- LiScIrSb (F-43m), (110) surface, 9.0 Å film: vdW-DF3-opt2 (remark: doubtful: it includes the strain energy of another functional's geometry) E_surf 1.25 J/m²
- Ba2AuO2Br (R-3m), S substituting for Br, 1 in 4: DD-RSH-CAM total magnetic moment per cell 1 Bohr magnetons, maximum local spin moment 0.313 Bohr magnetons
- Zr3Ti3Ge2Si (P31m, No. 157), neutral germanium vacancy, 27-site supercell: LDA mean density of states in a window of roughly ±0.4 eV centred on E_F 0.785 states/eV per atom
- HfTi3C2Si2 (Pm, No. 6), neutral titanium vacancy (site 3 of 3), 32-atom supercell, referenced to the pure elements: GGA-PBEsol E_form 4.59 eV
- Ag4CuS2 (R-3m, No. 166): vdW-DF3-opt2 mean density of states in a window of roughly ±0.2 eV centred on E_F 0.343 states/eV per atom
- HfRhCuZn (F-43m), (110) surface, 4.4 Å film: HSE mean density of states in a window of roughly ±0.2 eV centred on E_F 0.622 states/eV per atom
- Sr6NiPt (P312): GGA-PBEsol transverse acoustic velocity v_T in polycrystalline form 1.732 km s⁻¹, Debye characteristic temperature from elastic data 168.0 K
- HfCoSi (Pnma, No. 62), hafnium-site tungsten, on 1 of 8 sublattice sites: r²SCAN unit cell dimension a 6.299 Å, cell length b 3.769 Å, cell parameter along the c axis 7.042 Å, ⟨d⟩ from the doped site to its 16 NNs 2.915 Å, relative change in volume per atom -2.004 %